DFT results

HSE run on 4H-SiC, Be_Si defect, lowest-energy structure taken separately for each charge (remark: the spin is unsure; not checked against measurements) finished: change in formation energy at a hydrostatic volume change of -1.5% (charge 0) = -13 meV, change in formation energy at a hydrostatic volume change of +1.5% (charge 0) = 4 meV, change in formation energy at -2% biaxial strain in the (001) plane (charge 0) = -198 meV, change in formation energy at +2% biaxial strain in the (001) plane (charge 0) = 8 meV, change in formation energy at -1% strain under uniaxial stress along [100] in the most favourable orientation (charge 0) = -42 meV, change in formation energy at +1% strain under uniaxial stress along [100] in the most favourable orientation (charge 0) = 4 meV
HSE run on baddeleyite-type HfO2, Sn_Hf-F_O complex, lowest-energy structure taken separately for each charge (remark: not checked against measurements) finished: change in formation energy at a hydrostatic volume change of -1.5% (charge +1, Fermi level at the valence band top) = -12 meV, change in formation energy at a hydrostatic volume change of +1.5% (charge +1, Fermi level at the valence band top) = -7 meV, change in formation energy at -2% biaxial strain in the (001) plane (charge +1, Fermi level at the valence band top) = -142 meV, change in formation energy at +2% biaxial strain in the (001) plane (charge +1, Fermi level at the valence band top) = 58 meV, change in formation energy at -1% strain under uniaxial stress along [100] (charge +1, Fermi level at the valence band top) = -40 meV, change in formation energy at +1% strain under uniaxial stress along [100] (charge +1, Fermi level at the valence band top) = 35 meV